Calculated properties

When tetragonal NbVO5 in No. 84 is calculated with DD-r²SCANH with spin-orbit coupling, the excess of the least direct gap over the band gap by DD-r2SCANH is 0.00 eV. We ran DD-r²SCANH with spin-orbit coupling on tetragonal BaCuCdAlSe4 in No. 82 and found that its excess of the least direct gap over the band gap by DD-r2SCANH is 0.58 eV. When triclinic tellurium(VI) oxide (TeO3) in No. 2 is calculated with DD-r²SCANH with spin-orbit coupling, the excess of the least direct gap over the band gap by DD-r2SCANH is 0.13 eV. When scheelite-type calcium selenate is calculated with DD-r²SCANH with spin-orbit coupling, the excess of the least direct gap over the band gap by DD-r2SCANH is 0.04 eV. When tetragonal LiSrCuSnSe4 in No. 82 is calculated with DD-r²SCANH with spin-orbit coupling, the excess of the least direct gap over the band gap by DD-r2SCANH is 0.02 eV. We ran DD-r²SCANH with spin-orbit coupling on orthorhombic silver orthovanadate (Ag3VO4) in No. 31 and found that its excess of the least direct gap over the band gap by DD-r2SCANH is 0.00 eV. We ran DD-r²SCANH with spin-orbit coupling on tetragonal Na4CdOF4 in No. 139 and found that its excess of the least direct gap over the band gap by DD-r2SCANH is 2.10 eV. We ran DD-r²SCANH with spin-orbit coupling on monoclinic Nb2O3I4 in No. 15 and found that its excess of the least direct gap over the band gap by DD-r2SCANH is 0.02 eV.